Simulation summary

La2Co3Ni7 (space group No. 51); r2SCAN meta-GGA; formation enthalpy -0.2 eV atom⁻¹
Bi2B6O9 (space group C2); r²SCAN+rVV10; formation enthalpy -2.2 eV atom⁻¹